Calculated properties

BiS2Sc, (010) surface slab, about 7 Å thick ({11-20} on the underlying hexagonal axes) | vdW-DF-cx (remark: doubtful) | DOS near EF (about ±0.2 eV) 0.116 states/eV per atom
Hf5CN4 [I4/mmm], neutral N vacancy (site 1 of 2), 50-atom cell, from the pure elements | PET-OMat-S (machine-learned potential) | formation energy 3.48 eV
C3Nb2VW [R3m, No. 160], neutral niobium vacancy (3-fold site), 28-atom cell, from the pure elements | SevenNet-0 (machine-learned potential) | formation energy 2.98 eV
SrNiSi2 [R3m], (11-20) surface, 3.9 Å film | HSE (remark: doubtful) | calculated Eg^dir 0.602 eV
ClCoF, 2D slab | r²SCAN (remark: doubtful: it relaxed to a cell whose proportions differ from the given one's by over 8%) | VBM depth below vacuum 6.63 eV
CoGeTe [Pbca, No. 61], neutral antisite tellurium on the cobalt sublattice, 24-atom cell | r²SCAN | average outward movement of the atoms coordinating the defect site 0.314 Å | largest displacement of a host atom 0.513 Å
Se2V [R3m, No. 160] | DFT-LDA (remark: doubtful: it includes the strain energy of another functional's geometry) | ΔHf -0.71 eV/atom
Cr3Hf2Si [P6_3/mmc, No. 194], yttrium replacing hafnium, 8.33% Y | r²SCAN | cell length a 4.968 Å | c-axis length 8.283 Å | ⟨dNN⟩ (dopant site, 16-fold coordination) 2.996 Å | relative change in volume per atom 0.994 %